Q: What does HISS give for a Si dangling bond (backed by three C) with N in place of the Si near the interface of SiO2 on the polar faces of 4H-SiC (model 2) (0.8 Å into the 4H-SiC from interface 1, the Si face, (0001), of 4H-SiC against SiO2) (remark: one site in one model; the same calculation in HSE06 missed its lab check)?
A: The Fermi level above the 4H-SiC VBM at which charge states +1 and 0 have equal formation energy is 1.06 eV and the Fermi level above the 4H-SiC VBM at which charge states 0 and -1 have equal formation energy is 3.64 eV.